Calculated properties

* Mo6TlS8 [R-3], Cl substituting for S (3-fold site), 1 in 16: GFN1-xTB (tight binding) DOS near E_F (about ±0.4 eV) 0.996 states/eV per atom